Computed values

- fifth transition state in the aqueous cleavage of the Ge-N bond of GeF3-NHGe(OH)3 (a cluster model of the oxidised surface of a nitride of Ge) by HF2⁻, 3 further explicit waters, etchant at 1 mol/L, associative path; at this point: 2 H transfers: ωB97M-V/SMD//B3LYP-D4 Wiberg bond order between the central Ge and the leaving N 0.48, intrinsic atomic orbital (IAO) charge on the Ge center 1.82 e, IAO partial charge of the leaving nitrogen atom -0.89 e